Simulation summary

We ran rev-vdW-DF2 on MoPt<sub>2</sub>S<sub>12</sub>Sn<sub>2</sub>W (space group No. 5) (remark: doubtful) and found that its mean electron effective mass is 1.13 m_e.

We ran r2SCAN+SOC on BaLaSi<sub>2</sub> (space group No. 11) and found that its density of states within about 0.4 eV of the Fermi level is 0.652 states/eV per atom.

When undoped NTa (ε, hexagonal B35) is measured, the band gap is 0 eV (a metal, no gap). We ran DFT-HSE06 on an O<sub>N</sub> center in NTa (space group No. 109) (site fraction 1/18) (remark: doubtful: the k-points may have missed a band edge, or a crossing of bands) and found that its calculated widest gap near the Fermi level is 1.001 eV and its calculated gap between filled and empty levels is 0.000 eV.

When a (001) slab of LaPt<sub>2</sub>Zn<sub>4</sub> (space group No. 136) (10.5 Å thick layer) is calculated with DFT-PBEsol, the work function is 4.1 eV.